A neutral Te monovacancy (V_Te) (site 2 of 7) in CdHg6Te7 [R3m, #160] (supercell size: 42 atoms, reference: pure elements) was studied in vdW-DF2 (remark: doubtful: it includes the strain energy of another functional's geometry), where its formation energy E_f equals 0.3 eV.
Within DFT (r2SCAN), a neutral Fe-on-Zr antisite (Fe_Zr) in Zr2Fe3Ni [R-3m, #166] (supercell size: 24 atoms, reference: pure elements) (remark: not the ground state; doubtful: it includes the strain energy of another functional's geometry) is found to have a formation energy E_f of 0.0 eV.
Within DFT-PBEsol, a neutral Ti-on-Ga antisite in Ti3GaC [Cmmm] (30-atom cell, from the pure elements) is found to have a formation energy E_f of 1.4 eV.
Within MACE-MPA-0 (machine-learned potential), neutral O in an interstitial position (O_i) in Sc3PTe [P-1, #2] (supercell size: 30 atoms, reference: pure elements) is found to have a formation energy E_f of -5.3 eV.